DFT results

According to r2SCAN+rVV10, a shorted capacitor of polar (Pca21) Hf0.5Zr0.5O2 (001) between W(110) electrodes (8 cation planes thick, ordered alloy, bcc W strained to fit the film, abrupt single-domain model, polarization counted from cubic fluorite, with 1/2 O added and 1/2 H added for each outermost cation at its top interface, polarized away from the top interface) (remark: not checked against measurements; includes any change in the interface's reconstruction) has an energy change from the stoichiometric interface (relative to O2 and H2 at 0 K, uncorrected) of -4.65 eV per OH added.